Q: What does DFT (r2SCAN) give for a $\mathrm{Va_{N}}$ (q = 0) center in Ca$_4$Al$_2$N (#65) (in the nitrogen-rich limit)?
A: The ΔE$_f$ is 3.2 eV.

Q: What does r2SCAN+rVV10 give for a neutral Ge vacancy in Ge4Te3Se (R3m) (Ge-rich)?
A: The ΔE$_f$ is 0.0 eV.

Task: estimate the r2SCAN+rVV10 result for a neutral Sn vacancy in Hg2SnSiAs4 (I-4) (Sn-rich).
Answer: ΔE$_f$ 3.1 eV

Q: What does DFT (r2SCAN) give for a $\mathrm{Va_{Al}}$ (q = 0) center in YAg$_7$Al$_5$ (#44) (in the aluminum-rich limit)?
A: The ΔE$_f$ is 1.0 eV.

Q: What does DFT (r2SCAN) give for a $\mathrm{Va_{La}}$ (q = 0) center in LaPdCd$_2$ (#63) (in the lanthanum-rich limit)?
A: The ΔE$_f$ is 3.0 eV.

Task: estimate the r2SCAN+U result for a $\mathrm{Va_{O}}$ (q = 0) center in β-NiC$_2$O$_4$ (in the oxygen-rich limit).
Answer: ΔE$_f$ 4.9 eV

Task: estimate the r2SCAN+U result for a neutral O vacancy in YCoB5O10 (P21/c) (O-rich).
Answer: ΔE$_f$ 6.0 eV

Task: estimate the r2SCAN+rVV10 result for a neutral Ag vacancy in Ag3SbSe4 (I-42m) (Ag-rich).
Answer: ΔE$_f$ 0.6 eV

Q: What does r2SCANh give for a $\mathrm{Va_{O}}$ (q = 0) center in pyrophanite (MnTiO$_3$) (in the oxygen-rich limit)?
A: The ΔE$_f$ is 5.9 eV.

Task: estimate the r2SCAN+rVV10 result for a $\mathrm{Va_{Mn}}$ (q = 0) center in MnPS$_3$ (#12) (in the manganese-rich limit).
Answer: ΔE$_f$ 3.4 eV

Q: What does DFT (r2SCAN) give for a $\mathrm{Va_{O}}$ (q = 0) center in Lu$_2$Hf$_2$O$_7$ (#12) (in the oxygen-rich limit)?
A: The ΔE$_f$ is 6.5 eV.

Q: What does r2SCAN+rVV10 give for a neutral Cu vacancy in CuHg2AlTe4 (Pmn21) (Cu-rich)?
A: The ΔE$_f$ is 0.2 eV.